Compound & Symmetry & System & Functional & Remark & Franck–Condon relaxation energy in charge state 0 after a vertical transition from charge state -1 [eV] & Huang-Rhys parameter for charge state 0, from the relaxed geometry of charge state -1 & Effective phonon energy ħΩ in charge state 0, along the 0/-1 configuration coordinate [meV] & Franck–Condon relaxation energy in charge state -1 after a vertical transition from charge state 0 [eV] & Huang-Rhys parameter for charge state -1, from the relaxed geometry of charge state 0 & Effective phonon energy ħΩ in charge state -1, along the 0/-1 configuration coordinate [meV] \\
\hline
diamond cubic Si & Fd-3m & Ge on Si's site next to interstitial C, net spin 0 μB at charge 0 and 1 μB at charge -1 & HISS & such values missed their lab check & 0.19 & 7.8 & 24 & 0.07 & 3.5 & 21 \\